Calculated properties

| Formula | Symmetry | Theory | Result |
|---|---|---|---|
| Fe$_2$Ni | C2/m | r2SCAN | Fe 3d partial density of states at the Fermi level per eV per Fe atom 0.43; Ni 3d partial density of states at the Fermi level per eV per Ni atom 0.59 |
| Sn$_3$AsTeSe | P2$_1$/m | r2SCAN+rVV10 | Sn 5s partial density of states at the Fermi level per eV per Sn atom 0.17; Sn 5p partial density of states at the Fermi level per eV per Sn atom 0.13; As 4s partial density of states at the Fermi level per eV per As atom 0.030; As 4p partial density of states at the Fermi level per eV per As atom 0.45; Te 5s partial density of states at the Fermi level per eV per Te atom 0.018; Te 5p partial density of states at the Fermi level per eV per Te atom 0.45 |